Simulation summary

Calculations on α-cristobalite silicon(IV) oxide with MACE-MPA-0 (machine-learned potential) yield an energy difference ΔE with respect to the I4/mmm phase of -9.18 meV/atom.
Calculations on Ti2HfCN2 in Immm with PET-MAD-S 1.6 (machine-learned potential) yield an E − E(Imm2 ordering) of 5.944 meV/atom.
Calculations on CoPtNi2Si4 in Pm (-1.2% biaxial strain in the (001) plane) with SevenNet-0 (machine-learned potential) yield a volume per atom of 12.7 Å3/atom.
Calculations on Ni2AuSb in Fm-3m, #225 with MACE-MPA-0 (machine-learned potential) yield a longitudinal wave velocity of the polycrystalline aggregate of 3.525 km s⁻¹, a polycrystalline transverse sound velocity of 0.846 km s⁻¹ and a Debye temperature Θ_D from the average sound velocity of 116.4 K.